Within rev-vdW-DF2, OBO* on Ru(0001) is found to have a net QTAIM charge on the adsorbate of -0.65 e, a change in work function due to adsorption of one adsorbate per 1.02 nm² of 0.23 eV and a highest adsorbate normal-mode frequency (harmonic approximation) of 1757 cm^-1.